Simulation summary

Ti5Ni3Pd3Al (Imm2) by GGA-PBEsol => E_form -0.5 eV/atom
Y₂SnN (No. 194) by r²SCAN => E_form -1.3 eV/atom
YScRhPt (No. 99) by HSE (remark: doubtful: it includes the strain energy of another functional's geometry) => E_form -1.2 eV/atom
Ag₂HgSI₂ (No. 36) by HSE => E_form -0.4 eV/atom
MgZrNi2Bi2 (I-42d) by r2SCAN+rVV10 => E_form -0.4 eV/atom
PbSnS₂ (No. 14), freestanding sheet, number of layers: 1 by MACE-MPA-0 (machine-learned potential) (remark: doubtful: it includes the strain energy of another functional's geometry) => E_form -0.4 eV/atom
ordered SrSe₀.₈Te₀.₂ (No. 87) by HSE => E_form -2.2 eV/atom
Ti₅TaCo₄ (No. 123) by MACE-MPA-0 (machine-learned potential) => E_form -0.3 eV/atom